First-principles data

Calculations on gaseous CoI(CO) (name: carbonyliodocobalt) with ωB97X-D3(BJ) yield a cobalt–iodine distance of 2.448 Å, a cobalt–carbon distance of 1.835 Å and an angle C-Co-I of 180 °.
With optB88-vdW//rev-vdW-DF2, we obtain for SiClCH3* → SiCH3* + Cl* on Ru(0001) (remark: not checked against measurements) a ΔE_r (each adsorbed species calculated separately) of -0.70 eV.
With harmonic transition-state theory on r2SCAN+rVV10//rev-vdW-DF2, we obtain for the Langmuir–Hinshelwood step cyclo[C(O)CHCHCHCHCHCHCH](a) + O(a) → cyclo[C(O)CCHCHCHCHCHCH](a) + OH(a) over Cu(111) (remark: the same calculation in rev-vdW-DF2 missed its lab check on barriers) a log10 of the forward reaction rate per site in s⁻¹ at unit coverages and 200 °C of 0.9, a log10 of the forward reaction rate per site in s⁻¹ at unit coverages and 300 °C of 3.1, a log10 of the forward reaction rate per site in s⁻¹ at unit coverages and 400 °C of 4.6 and a log10 k_b (s⁻¹ per site, unit coverages) at 300 °C of 4.9.
Calculations on the reaction TaBr* + H* → Ta* + HBr* on N-terminated ε-TaN(10-11) with harmonic transition-state theory on optB88-vdW//rev-vdW-DF2 (remark: the same calculation in rev-vdW-DF2 missed its lab check on barriers; a much lower path may exist; no saddle, and the path may rise further) yield a log10 of the forward reaction rate per site in s⁻¹ at unit coverages and 200 °C of -28.7, a log10 of the forward reaction rate per site in s⁻¹ at unit coverages and 300 °C of -21.1, a log10 of the forward reaction rate per site in s⁻¹ at unit coverages and 400 °C of -15.8 and a log10 k_b (s⁻¹ per site, unit coverages) at 300 °C of 5.8.
With r2SCAN meta-GGA, we obtain for SnO2 (P42/mnm) at a substitutional Hf doping level of 5.7×10²⁰/cm³ (2.08% of Sn positions) (periodic dopants in charge state q = 0, undoped lattice parameters from r2SCAN, w/o SOC) (remark: not checked against measurements) an Ω_cell × rms electron–dopant matrix element M_kk′ for k and k′ 0.57 Å⁻¹ apart at 1.07 eV from the band edge of 59 eV Å³.
With transition-state theory on RPBE//r2SCAN+rVV10, we obtain for the etch step CH2F2(g) → CH2F (on 1 O and 1 Ti) + F (on 1 Ti) (CH2F2 breaking its C-F bond) on bare rutile TiO2(110) (1.15 nm² cell) (remark: not checked against measurements; sensitive to the slab's thickness) a log10 of the rate per vacant site in s⁻¹ for barrier crossing from the gas phase, 1 Torr and 25 °C of -27.0, a log10 of the rate per vacant site in s⁻¹ for barrier crossing from the gas phase, 1 Torr and 250 °C of -14.9 and a log10 of the rate per vacant site in s⁻¹ for barrier crossing from the gas phase, 1 Torr and 600 °C of -8.2.
Calculations on the reaction AlH2(acac)* → AlH(acac)* + H* on Ir(111) (acac: acetylacetonate) with r2SCAN+rVV10//rev-vdW-DF2 (remark: this method puts whole depositions too far uphill; a bond is so stretched that an adsorbate may be little more than its pieces) yield a ΔE_r (each adsorbed species calculated separately) of -0.01 eV.
With PBE0-D3(BJ)//ωB97X-D3(BJ), we obtain for the gas-phase dissociative ionization e⁻ + Sb(vinyl) → Sb⁺ + C2H3 + 2 e⁻ (remark: not checked against measurements; an atom's spin-orbit lowering may be too small) a thermodynamic energy threshold E_thr at 0 K of 11.25 eV.
With HSE06 hybrid DFT, we obtain for N_O in low-density a-InGaZnO4 (4.75 g/cm³) (at the oxygen site bound to gallium at 1.83 and 1.85 Å and to zinc at 1.90 Å before defect formation) (remark: a learned potential made the glass; not checked against measurements, and a related check on crystals missed; a single hole may be bound too weakly; one site in one model; includes a lasting rearrangement of the glass) an E_CBM - E(+1/0) of 1.44 eV and an E(+1/0) - E_VBM of 1.16 eV.
Calculations on gaseous Ti(NEtMe) (name: (ethylmethylamido)titanium) with ωB97X-D3(BJ) (remark: a ground state's spin is unsure) yield a zero-point energy of 2.988 eV.
With DFT-LDA, we obtain for wurtzite Al0.75Sc0.25N containing 8.33 at.% lanthanum relative to total cations ((0001) thin film under -1% biaxial strain, one quasirandom Al32Sc12La4N48 supercell) (remark: the same calculation in r2SCAN+rVV10 missed its lab check) an ordinary component of the high-frequency dielectric tensor, E ⊥ c of 5.75 and an ε∞ (E ∥ c) of 5.90.
Calculations on an O atom (bonded to 1 In, 2 Ga and 1 Zn; 3.14 Å from the defect) at an O vacancy (charge 0; the missing O was bonded to 1 In, 1 Ga and 1 Zn; nearest metals Zn at 1.5 Å, Ga at 1.6 Å, In at 2.5 Å, Ga at 3.1 Å and Ga at 3.1 Å) in non-crystalline In–Ga–Zn oxide with [In]:[Ga]:[Zn] = 1:3:2 with LAK on r2SCAN geometries (remark: such values missed their lab check; a learned potential made the glass) yield a ¹⁷O QCC (C_Q) of -2.70 MHz.